Fe<sub>2</sub>Ge (P-3m1) was studied in r2SCAN meta-GGA, where its volume equals 12.3 Å³/atom.
Within r2SCAN meta-GGA, Rh<sub>2</sub>NiLu<sub>3</sub> (P4/mmm) is found to have a wavelength (dip in reflectance) of 450 nm and a reflectance (dip in reflectance) of 29 %.